Calculated properties

| compound | system | functional | remark | result |
|---|---|---|---|---|
| amorphous Al2O3 with 7.2 F per nm² | reaction F* + aniline → NHPh* + HF, 1.11 nm² cell | rev-vdW-DF2//r²SCAN+rVV10 | not checked against measurements; one patch of a glass that a learned potential made; the slab has a lower form | ΔE, separated reactants → adsorbed products 0.34 eV; energy of the separated products relative to the separated reactants 0.70 eV; energy cost of desorbing the volatile by-product 0.36 eV |
| bare Cu(111) | reaction Si2Cl6 → Si(SiCl3)Cl2* + Cl* at a full inhibitor layer of butanethiol (bound by BuSH → C4H9S* + ½ H2; 6.1 per nm²), less one molecule per cell,, 1.48 nm² cell | optB88-vdW//r²SCAN+rVV10 | not checked against measurements; a product has no bond to the surface, and might desorb | ΔE, separated reactants → adsorbed products 0.10 eV |
| reaction Ru(CH3NC(CH3)NCH2)(Me-amd)* → Ru(Me-amd)* + CH3NC(CH3)NCH2* on Ru(10-11) | Me-amd: N,N'-dimethylacetamidinate | RPBE//rev-vdW-DF2 | this method puts whole depositions too far uphill | surface reaction energy ΔE, each adsorbate in its own cell -0.27 eV |
| H-transfer step from adsorbed Rh(CH₂CHCH₂) to the Rh(211) surface, Rh(CH₂CHCH₂)* → Rh(CH₂CHCH)* + H* | - | r²SCAN+rVV10//rev-vdW-DF2 | this method puts whole depositions too far uphill; the slab's lower magnetic state isn't used | surface reaction energy ΔE, each adsorbate in its own cell -0.09 eV |
| reaction Al(Me-amd)Cl* → AlCl* + Me-amd* on Al-terminated RuAl(100) | Me-amd: N,N'-dimethylacetamidinate | RPBE//rev-vdW-DF2 | this method puts whole depositions too far uphill | surface reaction energy ΔE, each adsorbate in its own cell -0.13 eV |
| Si₀.₇₅Ge₀.₂₅ (001) 2x1, clean, fully strained to Si, in-plane strain −1.0% | reaction PH3(g) → PH2* + H* (dissociative adsorption) at the two atoms of one dimer (bare Ge and bare Ge), slab model with a 2.36 nm² lateral cell | rev-vdW-DF2//r²SCAN+rVV10 | not checked against measurements; one random arrangement of the alloy | overall reaction energy, from the separated reactants to the product -1.28 eV |
| Br atom transfer from adsorbed SiBr₃CH₃ to the Si-terminated NbSi₂(101̄2) surface, leaving SiBr₂CH₃* | - | r²SCAN+rVV10//rev-vdW-DF2 | not checked against measurements | surface reaction energy ΔE, each adsorbate in its own cell -1.22 eV |
| reaction AlCpCl* → AlCl* + (Cp)* on Al-terminated γ-TiAl(110) | - | r²SCAN+rVV10//rev-vdW-DF2 | this method puts whole depositions too far uphill; the slab's lower magnetic state isn't used | surface reaction energy ΔE, each adsorbate in its own cell 0.29 eV |
| dissociation of adsorbed CH₃C(CH₂)NCCH₂ into adsorbed CH₃C(CH₂)N and CH₂C on the Si-terminated NiSi₂(111) surface | - | optB88-vdW//rev-vdW-DF2 | not checked against measurements | surface reaction energy ΔE, each adsorbate in its own cell 0.19 eV |
| otherwise clean Si(001)-(2×1) with one subsurface C atom directly below the reaction site | reaction SiH2* → SiH* + H* (decomposition of an adsorbed fragment; the group's H moves to a surface Si atom that is bonded to its site) bridging neighbouring atoms of two dimers in one row (Si and Si), slab model with a 2.36 nm² lateral cell | rev-vdW-DF2//r²SCAN+rVV10 | not checked against measurements | reaction energy to the product, at the best site found -0.75 eV |
| dissociation of adsorbed TiCl₃ into adsorbed TiCl₂ and adsorbed Cl on the Si-terminated (021) surface of C49-TiSi₂ (indexed with a < c < b) | - | r²SCAN+rVV10//rev-vdW-DF2 | this method puts whole depositions too far uphill; the surface itself rearranges | surface reaction energy ΔE, each adsorbate in its own cell -0.18 eV |
| clean Si(001)-(2×1) under −1.5% biaxial strain | reaction Pb (adatom) + Si (top layer) → Pb (top layer) + Si (adatom) (an adatom's exchange into the top layer), slab model with a 2.29 nm² lateral cell | HSE06-D3(BJ)//r²SCAN+rVV10 | not checked against measurements | Δ_rE 0.41 eV |
| the reaction Ta(NH)Br* + H* → Ta(NH)* + HBr* on N-terminated ε-TaN(10-11) | - | optB88-vdW//rev-vdW-DF2 | this method puts whole depositions too far uphill | surface reaction energy ΔE, each adsorbate in its own cell 2.92 eV |
| the reaction HCHO* → CH2* + O* on Al/Ni-terminated NiAl(110) | - | optB88-vdW//rev-vdW-DF2 | not checked against measurements | surface reaction energy ΔE, each adsorbate in its own cell -0.46 eV |
| reaction cyclo[CH(Si)CHCHCHCH]* → (Cp)* + Si* on Si-terminated TaSi2(10-12) | - | optB88-vdW//rev-vdW-DF2 | not checked against measurements | surface reaction energy ΔE, each adsorbate in its own cell 0.25 eV |
| amorphous Si₃N₄ with 4.3×10¹⁴ cm⁻² NH₂ and 4.3×10¹⁴ cm⁻² NH | reaction Ru(tmm)(CO)3 → Ru(tmm)(CO)2* + CO (Ru(tmm)(CO)3 = tricarbonyl(trimethylenemethane)ruthenium) at a full inhibitor layer of butanal (bound by butanal → C4H8O*; 0.9 per nm²), 1.16 nm² of surface per supercell | r²SCAN+rVV10 | not checked against measurements; its edge-sharing tetrahedra may be unusually reactive; one patch of a glass that a learned potential made; the slab has a lower form | ΔE, separated reactants → adsorbed products 0.01 eV; energy of the separated products relative to the separated reactants 0.38 eV |
| carbon-doped oxide (SiCOH) with one CH3 per Si (amorphous Si₂₂C₂₂O₃₃H₆₆ model) | reaction Si-CH3 + NH3 → Si-NH2 + CH4 of one molecule with one Si-CH3 bond, attack on Si bonded to 3 O and 1 C, cleaving one 1.84 Å bond to C that carries 3 H and 1 Si, at 111°, 111° and 112° to that bond, site chosen for low TS energy | r²SCAN on r²SCAN+rVV10 geometries | the same calculation in r2SCAN+rVV10 missed its lab check on reaction energies; the glass is a bond-switching model | reaction energy (relative to the gas-phase molecule and pristine glass, by-product in the gas phase, negative if exothermic) -0.81 eV |
| the reaction CH3C(C)CH2* → CH2CC* + CH3* on Mo/N-terminated β-Mo2N(001) | - | RPBE//rev-vdW-DF2 | not checked against measurements; the program warned about an electronic state | surface reaction energy ΔE, each adsorbate in its own cell 0.08 eV |
| CH₃CH(CH)NC(CH₃)NCH(CH)CH₃* + O* → CH₃CH(C)NC(CH₃)NCH(CH)CH₃* + OH* on Co(0001) | - | optB88-vdW//rev-vdW-DF2 | not checked against measurements | surface reaction energy ΔE, each adsorbate in its own cell 0.20 eV |
| Si0.5Ge0.5(100), with OH on each dimer's Si and H on its Ge, on alternate sides of the row | reaction Ge-H* + SiMe3(NMe2) → Ge-SiMe3* + HNMe2 (SiMe3(NMe2) = (dimethylamino)trimethylsilane), 1.22 nm² of surface per supercell | optB88-vdW//r²SCAN+rVV10 | not checked against measurements; one random arrangement of the alloy | ΔE, separated reactants → adsorbed products -0.95 eV; energy of the separated products relative to the separated reactants -0.10 eV; energy cost of desorbing the volatile by-product 0.85 eV |
| H-transfer step from adsorbed Mo(CH₂CHCHCH₂) to the Mo(110) surface, Mo(CH₂CHCHCH₂)* → Mo(CH₂CHCCH₂)* + H* | - | RPBE//rev-vdW-DF2 | this method puts whole depositions too far uphill; a bond is so stretched that an adsorbate may be little more than its pieces | surface reaction energy ΔE, each adsorbate in its own cell -0.09 eV |
| Si(100)-(2×1) with H-Si-Si-H surface dimers (one H per dimer atom) | reaction hexyne → C6H10* (in which the surface's Si-Si bond parts; hexyne = 3-hexyne), 1.18 nm² of surface per supercell | optB88-vdW//r²SCAN+rVV10 | not checked against measurements | ΔE, separated reactants → adsorbed products -1.97 eV |
| reaction CH3CH2C* → CH3CHC* + H* on Si-terminated ZrSi2(021) (axes c < a < b) | - | optB88-vdW//rev-vdW-DF2 | not checked against measurements | surface reaction energy ΔE, each adsorbate in its own cell 0.09 eV |
| the reaction C2H5* → C2H4* + H* on Si-terminated CoSi2(111) | - | r²SCAN+rVV10//rev-vdW-DF2 | not checked against measurements | surface reaction energy ΔE, each adsorbate in its own cell 0.30 eV |
| the reaction Ir(MeCp)(cod)* + O* → Ir(cod)* + cyclo[C(CH3)(O)CHCHCHCH]* on Ir(111) | cod: 1,5-cyclooctadiene | RPBE//rev-vdW-DF2 | this method puts whole depositions too far uphill | surface reaction energy ΔE, each adsorbate in its own cell -1.72 eV |
| monoclinic ZrO₂(1̄11) ALD starting surface with 4.5 bridging hydroxyls (OH) per nm² | reaction O-Zr(C5H5)(NMe2)2* + O → O-Zr(C5H5)(NMe2)(NMeCH2)* + OH (hydrogen abstraction by a radical; following O-H* + ZrCp(NMe2)3 → O-Zr(C5H5)(NMe2)2* + HNMe2; the grafted Zr is bonded to two O of the surface), slab model with a 1.33 nm² lateral cell | ωB97M-V//r²SCAN+rVV10 | not checked against measurements | overall reaction energy, from separated reactants to separated products -0.81 eV |
| a-SiO₂ (4.1 OH/nm²) | reaction O-H* + HfCp(NMe2)3 → O-Hf(C5H5)(NMe2)2* + HNMe2 (HfCp(NMe2)3 = (cyclopentadienyl)tris(dimethylamido)hafnium) at a full inhibitor layer of methanesulfonic acid (bound by MeSO3H + OH* → CH3SO3* + H2O; 3.4 per nm²), 1.45 nm² of surface per supercell | ωB97M-V//r²SCAN+rVV10 | not checked against measurements; a spectator ligand has slipped on or left its metal; one patch of a glass that a learned potential made; the slab has a lower form | ΔE, separated reactants → adsorbed products 0.33 eV; energy of the separated products relative to the separated reactants 1.08 eV |
| step in which adsorbed H₂O and adsorbed Cl react to give adsorbed HCl and adsorbed OH on Ni/Si-terminated NiSi(111) | - | optB88-vdW//rev-vdW-DF2 | not checked against measurements | surface reaction energy ΔE, each adsorbate in its own cell 0.42 eV |
| the reaction AlF2I* → AlF2* + I* on Al-terminated Al3Ta(110) | - | r²SCAN+rVV10//rev-vdW-DF2 | this method puts whole depositions too far uphill | surface reaction energy ΔE, each adsorbate in its own cell 0.63 eV |
| SiCl₂F₂_ad → SiCl₂F_ad + F_ad on IrSi (011) (Si-terminated, axes b < a < c) | - | rev-vdW-DF2 | not checked against measurements | surface reaction energy ΔE, each adsorbate in its own cell -1.46 eV |
| otherwise clean Ge(001)-2×1 | reaction H* + Cl* → HCl(g) (recombinative desorption) at the two atoms of one dimer (Ge-H and Sn-Cl), 2.56 nm² cell | r²SCAN+rVV10 | not checked against measurements; the reference surface relaxed to a lower form | ΔE_rxn (separated products) 1.79 eV; reaction energy ΔE before by-product desorption, products adsorbed 1.55 eV; energy needed to release the adsorbed product into the gas phase 0.24 eV |
| the reaction SiHN(CH3)2* → SiN(CH3)2* + H* on Si-terminated PtSi(011) (axes b < a < c) | - | optB88-vdW//rev-vdW-DF2 | not checked against measurements | surface reaction energy ΔE, each adsorbate in its own cell -0.20 eV |